Computed values

| formula | space group | theory | states at the Fermi level [per eV per atom] |
|---|---|---|---|
| Fe2Co | I4/mmm | DFT (r2SCAN) | 0.31 |
| Sr5BiNi2O10 | I4/mmm | r2SCAN+U | 0.15 |
| Y2NiGe3 | Pmm2 | DFT (r2SCAN) | 0.41 |
| Co4Zn5 | I4/mmm | DFT (r2SCAN) | 0.42 |
| Y6CuZn5 | Immm | DFT (r2SCAN) | 0.82 |
| Ho6CoTe2 | P-62m | r2SCAN+rVV10 | 0.82 |
| SrCa2Ni9 | R-3m | DFT (r2SCAN) | 0.69 |
| V15MoFe4 | P4/mmm | DFT (r2SCAN) | 0.90 |
| Cu2InS3 | Cc | DFT (r2SCAN) | 0.49 |
| Na2AmS3 | C2/m | DFT (r2SCAN) | 0.27 |
| PtSi2 | Pnnm | DFT (r2SCAN) | 0.33 |
| ZrMnCoSi2 | I-4m2 | DFT (r2SCAN) | 0.34 |